ordered Mg0.5Cd0.25Zn0.25Te (space group No. 121), (001)-plane biaxial strain: +2% by M08-SO → calculated bandgap 3.45 eV
MnRu3Co (space group No. 107), in the unit cell of MnFe3Co by HSE → calculated bandgap 0.00 eV
ordered HfSi0.5Ge0.5O4 (space group No. 119) by HSE → calculated bandgap 6.97 eV
SrPdPb3 (space group No. 107) by HSE → calculated bandgap 0.00 eV